amorphous In-Ga-Zn oxide (In:Ga:Zn = 2:3:1), O atom (bonded to 1 In and 2 Ga; 3.29 Å from the defect) at interstitial H (charge -1; as a hydroxyl; nearest metals Ga at 2.4 Å, Ga at 2.8 Å, Zn at 2.8 Å, In at 2.9 Å and In at 3.1 Å) / HSE06 on r2SCAN geometries (remark: such values missed their lab check; a learned potential made the glass; it may ionize in a larger cell; metals trap two of the electrons, and in HSE06 such forms are almost never as stable as charge +1; includes a lasting rearrangement of the glass) / quadrupole coupling C_Q of ¹⁷O: 5.00 MHz
a-In–Ga–Zn–O with cation ratio In:Ga:Zn = 2:1:3, O atom (bonded to 4 Zn; 3.16 Å from the defect) at an O vacancy (charge +2; the missing O was bonded to 1 Ga and 3 Zn; nearest metals Zn at 2.3 Å, Zn at 2.4 Å, Zn at 2.6 Å, Ga at 3.0 Å and Zn at 3.4 Å) / LAK on r2SCAN geometries (remark: such values missed their lab check; a learned potential made the glass) / quadrupole coupling C_Q of ¹⁷O: -3.16 MHz
amorphous In-Ga oxide (In:Ga = 1:1), O atom (bonded to 1 In and 2 Ga; 2.82 Å from the defect) at an O vacancy holding one H (charge -1; as H on metal; the missing O was bonded to 1 In and 3 Ga; nearest metals In at 1.5 Å, Ga at 1.7 Å, Ga at 2.1 Å, Ga at 2.7 Å and Ga at 3.0 Å) / LAK on r2SCAN geometries (remark: such values missed their lab check; a learned potential made the glass; metals trap two of the electrons, and in HSE06 such forms are almost never as stable as charge +1; includes a lasting rearrangement of the glass) / quadrupole coupling C_Q of ¹⁷O: 5.87 MHz
amorphous In-Zn oxide (In:Zn = 1:5), O atom (bonded to 4 Zn at 1.96 to 2.16 Å), defect-free, quenched sample 4 / LAK on r2SCAN geometries (remark: such values missed their lab check; a learned potential made the glass) / quadrupole coupling C_Q of ¹⁷O: 2.11 MHz
amorphous In-Ga-O with In:Ga = 3:1, O atom (bonded to 2 In and 2 Ga; 2.59 Å from the defect) at an O vacancy holding two H (charge +2; as one H on metal and a hydroxyl; the missing O was bonded to 3 In and 1 Ga; nearest metals In at 2.1 Å, Ga at 2.2 Å, In at 2.2 Å, In at 2.5 Å and In at 3.4 Å) / r2SCAN meta-GGA (remark: such values missed their lab check; a learned potential made the glass) / quadrupole coupling C_Q of ¹⁷O: 1.81 MHz / field-gradient asymmetry η: 0.73
amorphous In-Zn oxide (In:Zn = 1:2), O atom (bonded to 2 In and 1 Zn; to 2 In and 2 Zn without the defect; 2.85 Å from the defect) at interstitial H (charge -1; as H on metal; nearest metals Zn at 1.8 Å, In at 1.9 Å, In at 2.3 Å, Zn at 2.8 Å and Zn at 3.2 Å) / HSE06 on r2SCAN geometries (remark: such values missed their lab check; a learned potential made the glass; usually not the lowest form at this charge; includes a lasting rearrangement of the glass) / quadrupole coupling C_Q of ¹⁷O: 4.39 MHz
amorphous In-Zn oxide (In:Zn = 2:1), O atom (bonded to 1 In and 3 Zn; 3.09 Å from the defect) at an O vacancy (charge 0; the missing O was bonded to 1 In and 2 Zn; nearest metals Zn at 1.7 Å, In at 1.8 Å, Zn at 2.4 Å, In at 3.5 Å and In at 3.5 Å) / r2SCAN meta-GGA (remark: such values missed their lab check; a learned potential made the glass; includes a lasting rearrangement of the glass) / quadrupole coupling C_Q of ¹⁷O: 1.75 MHz / field-gradient asymmetry η: 0.70
amorphous In-Zn-O with In:Zn = 5:1, O atom (bonded to 3 In and 1 Zn; 2.74 Å from the defect) at interstitial H (charge -1; as a hydroxyl; nearest metals Zn at 2.6 Å, In at 2.6 Å, In at 2.7 Å, In at 2.8 Å and In at 2.8 Å) / LAK on r2SCAN geometries (remark: such values missed their lab check; a learned potential made the glass; it may ionize in a larger cell; metals trap two of the electrons, and in HSE06 such forms are almost never as stable as charge +1; includes a lasting rearrangement of the glass) / quadrupole coupling C_Q of ¹⁷O: 2.47 MHz
amorphous Ga2O3, O atom (bonded to 3 Ga at 1.84 to 1.98 Å) (the lower in coupling of 2 such), defect-free, quenched sample 5 / r2SCAN with semicore states (remark: such values missed their lab check; a learned potential made the glass) / quadrupole coupling C_Q of ¹⁷O: 4.79 MHz
amorphous Ga-Zn-O with Ga:Zn = 2:1, O atom (bonded to 2 Ga and 1 Zn; 2.93 Å from the defect) at interstitial H (charge +1; as a hydroxyl; nearest metals Ga at 2.3 Å, Zn at 2.6 Å, Zn at 2.6 Å, Ga at 3.1 Å and Zn at 3.1 Å) / HSE06 on r2SCAN geometries (remark: such values missed their lab check; a learned potential made the glass) / quadrupole coupling C_Q of ¹⁷O: 6.59 MHz
amorphous Ga-Zn-O with Ga:Zn = 1:5, O atom (bonded to 1 Ga and 2 Zn; 3.51 Å from the defect) at an O vacancy (charge 0; the missing O was bonded to 2 Ga and 1 Zn; nearest metals Ga at 1.6 Å, Ga at 1.8 Å, Zn at 2.5 Å, Zn at 3.0 Å and Zn at 3.4 Å) / r2SCAN meta-GGA (remark: such values missed their lab check; a learned potential made the glass) / quadrupole coupling C_Q of ¹⁷O: 5.73 MHz / field-gradient asymmetry η: 0.25
amorphous In-Ga-O with In:Ga = 2:1, O atom (bonded to 3 Ga at 1.81 to 2.00 Å), defect-free, melt-quenched sample 6 / LAK on r2SCAN geometries (remark: such values missed their lab check; a learned potential made the glass) / quadrupole coupling C_Q of ¹⁷O: 4.88 MHz
amorphous InGaZnO4 of low density (4.75 g/cm³), O atom (bonded to 2 In, 1 Ga and 1 Zn; 3.48 Å from the defect) at interstitial H (charge +1; as a hydroxyl; nearest metals Ga at 2.4 Å, Zn at 2.6 Å, In at 2.7 Å, Ga at 3.2 Å and Zn at 3.3 Å) / LAK on r2SCAN geometries (remark: such values missed their lab check; a learned potential made the glass; includes a lasting rearrangement of the glass) / quadrupole coupling C_Q of ¹⁷O: 2.09 MHz
a-In–Ga–Zn–O with cation ratio In:Ga:Zn = 3:1:1, O atom (bonded to 1 In and 2 Ga; 2.15 Å from the defect) at interstitial H (charge +1; as a hydroxyl; nearest metals In at 2.6 Å, Ga at 2.7 Å, In at 2.7 Å, In at 2.8 Å and In at 2.8 Å) / r2SCAN meta-GGA (remark: such values missed their lab check; a learned potential made the glass) / quadrupole coupling C_Q of ¹⁷O: 5.63 MHz / field-gradient asymmetry η: 0.32
a-In–Ga–Zn–O with cation ratio In:Ga:Zn = 2:1:1, O atom (bonded to 3 In and 1 Ga; 3.04 Å from the defect) at an O vacancy (charge +2; the missing O was bonded to 2 In and 1 Ga; nearest metals In at 2.0 Å, In at 2.3 Å, Ga at 2.5 Å, In at 3.1 Å and In at 3.4 Å) / LAK on r2SCAN geometries (remark: such values missed their lab check; a learned potential made the glass; includes a lasting rearrangement of the glass) / quadrupole coupling C_Q of ¹⁷O: 1.81 MHz
a-In–Ga–Zn–O with cation ratio In:Ga:Zn = 1:4:1, O atom (bonded to 3 Ga; 3.02 Å from the defect) at an O vacancy holding two H (charge 0; as two H on metals; the missing O was bonded to 1 In, 1 Ga and 1 Zn; nearest metals Zn at 2.1 Å, Ga at 2.2 Å, In at 2.6 Å, Ga at 2.8 Å and Zn at 3.1 Å) / r2SCAN meta-GGA (remark: such values missed their lab check; a learned potential made the glass) / quadrupole coupling C_Q of ¹⁷O: 3.91 MHz / field-gradient asymmetry η: 0.86
amorphous In-Ga-Zn oxide (In:Ga:Zn = 3:2:1), O atom (bonded to 1 In and 2 Ga; 2.80 Å from the defect) at an O vacancy holding two H (charge +2; as one H on metal and a hydroxyl; the missing O was bonded to 3 In and 1 Ga; nearest metals In at 2.1 Å, In at 2.2 Å, Ga at 2.4 Å, In at 2.4 Å and Ga at 3.7 Å) / LAK on r2SCAN geometries (remark: such values missed their lab check; a learned potential made the glass) / quadrupole coupling C_Q of ¹⁷O: 3.76 MHz
amorphous In-Ga oxide (In:Ga = 1:2), O atom (bonded to 3 Ga at 1.86 to 1.95 Å), defect-free, quenched sample 4 / LAK on r2SCAN geometries (remark: such values missed their lab check; a learned potential made the glass) / quadrupole coupling C_Q of ¹⁷O: 3.75 MHz
amorphous In-Ga-O with In:Ga = 1:5, O atom (bonded to 3 Ga; 2.98 Å from the defect) at an O vacancy holding one H (charge +1; as H on metal; the missing O was bonded to 3 Ga; nearest metals Ga at 2.0 Å, Ga at 2.1 Å, Ga at 2.2 Å, In at 3.5 Å and In at 3.7 Å) / LAK on r2SCAN geometries (remark: such values missed their lab check; a learned potential made the glass) / quadrupole coupling C_Q of ¹⁷O: 6.06 MHz
a-In–Ga–Zn–O with cation ratio In:Ga:Zn = 1:1:2, O atom (bonded to 1 In, 1 Ga and 2 Zn at 1.87 to 2.30 Å), defect-free, melt-quenched sample 7 / LAK on r2SCAN geometries (remark: such values missed their lab check; a learned potential made the glass) / quadrupole coupling C_Q of ¹⁷O: -3.09 MHz
amorphous In-Ga-Zn oxide (In:Ga:Zn = 1:3:2), O atom (bonded to 2 Ga and 1 Zn; to 2 Ga and 2 Zn without the defect; 2.25 Å from the defect) at an O vacancy holding one H (charge -1; as H on metal; the missing O was bonded to 2 Ga and 2 Zn; nearest metals Ga at 1.8 Å, Zn at 2.2 Å, Ga at 2.4 Å, Zn at 3.3 Å and Ga at 3.6 Å) / HSE06 on r2SCAN geometries (remark: such values missed their lab check; a learned potential made the glass; metals trap two of the electrons, and in HSE06 such forms are almost never as stable as charge +1) / quadrupole coupling C_Q of ¹⁷O: 5.93 MHz
amorphous Ga-Zn-O with Ga:Zn = 5:1, O atom (bonded to 3 Ga and 1 Zn; to 3 Ga without the defect; 3.50 Å from the defect) at an O vacancy holding one H (charge +1; as H on metal; the missing O was bonded to 3 Ga; nearest metals Ga at 1.6 Å, Ga at 2.0 Å, Ga at 3.0 Å, Ga at 3.1 Å and Zn at 3.3 Å) / HSE06 on r2SCAN geometries (remark: such values missed their lab check; a learned potential made the glass; includes a lasting rearrangement of the glass) / quadrupole coupling C_Q of ¹⁷O: 4.08 MHz
amorphous In-Zn-O with In:Zn = 1:3, O atom (bonded to 2 In and 2 Zn; 3.91 Å from the defect) at an O vacancy with one H 3.9 Å away (charge -1; as H on metal; the missing O was bonded to 1 In and 3 Zn; the metals nearest to the vacant site are Zn at 1.5 Å, Zn at 1.7 Å, Zn at 1.8 Å, Zn at 2.6 Å and Zn at 2.9 Å) / HSE06 on r2SCAN geometries (remark: such values missed their lab check; a learned potential made the glass; metals trap two of the electrons, and in HSE06 such forms are almost never as stable as charge +1; the sign means little, as η is near 1) / quadrupole coupling C_Q of ¹⁷O: -2.23 MHz
a-In–Ga–Zn–O with cation ratio In:Ga:Zn = 2:1:2, O atom (bonded to 2 In, 1 Ga and 1 Zn; 3.51 Å from the defect) at interstitial H (charge +1; as a hydroxyl; nearest metals Zn at 2.5 Å, In at 2.7 Å, Zn at 2.7 Å, In at 2.8 Å and In at 3.5 Å) / HSE06 on r2SCAN geometries (remark: such values missed their lab check; a learned potential made the glass; includes a lasting rearrangement of the glass) / quadrupole coupling C_Q of ¹⁷O: -3.15 MHz